According to DFT (r2SCAN), a beta-FeB(001) slab (Pnma) (film 5.9 angstroms in thickness) has a magnetic moment per atom of 1.09 μB/atom.
At the DFT (r2SCAN) level, a TiTa(001) slab (P4/nmm) (film 12.9 angstroms in thickness) shows an E_vac − EF of 3.25 eV.
At the r2SCAN+SOC level, a V3W(110) slab (Fm-3m) (film 6.4 angstroms in thickness) shows an E_vac − EF of 4.91 eV.
According to DFT (r2SCAN), the (110) surface of Li2CaBr4 (C2/m) (16.2 Å film) has an electron affinity of 2.12 eV.
At the HISS level, RbK2LaI6 (R3) shows a calculated widest band gap in the vicinity of the Fermi level of 5.139 eV and a calculated energy gap between occupied and unoccupied states of 5.139 eV.
According to DFT (r2SCAN), Sn substituting for Si (site 2 of 5) in Ge9Si5 (Cm) (1 in 15) has a ΔE_sub of 0.31 eV.
At the PET-OMat-S (machine-learned potential) level, BaIr (Pnma) shows an E_f of -0.21 eV/atom.
According to LAK, a RuSeTe(100) slab (P21/c) (film 12.3 angstroms in thickness) has an ionization potential of 4.80 eV.
At the DFT (LDA) level, the (100) surface of Ir2NiO6 (P42/mnm) (4.4 Å film) (remark: doubtful: it includes the strain energy of another functional's geometry) shows a surface energy of 2.29 J m-2.
At the DFT-PBEsol level, Sr2Pt4NiSi3 (P-4m2) shows an electronic density of states near the Fermi level (within about 0.4 eV) of 0.683 states/eV per atom.
At the DFT-PBEsol level, a neutral Cl-on-S antisite in a sheet of AlSCl (36-atom cell) (remark: doubtful) shows an E_vac − EF of 4.17 eV.
At the HSEsol level, NbW4Mo5 (P4/mmm) shows a calculated band-gap energy of 0.00 eV.